First-principles data

DFT (r2SCAN) predicts that the (100) surface of LaPd2SbP [P4/nmm] (8.9 Å film) has a mean distance to the nearest neighbour of 2.637 Å, a distance between the film's outermost nuclei of 7.383 Å and a shortest distance between two atoms of 2.354 Å.
DFT (r2SCAN) gives ScYCS(11-20) [R3m] (5.3 Å film) a mean distance to the nearest neighbour of 2.317 Å, a distance between the film's outermost nuclei of 4.094 Å and a shortest distance between two atoms of 2.156 Å.